Calculations on interstitial F in Nb2N [P-31m] (another low site, F next to 6 Nb and 8 N, 2.18 Å from the nearest ideal Nb site) with PBEsol on rescaled r2SCAN geometries (remark: not checked against measurements) yield an E − E_ref (no ZPE, ref. = most stable site in r2SCAN, with F adjacent to 4 Nb + 3 N) of 0.45 eV.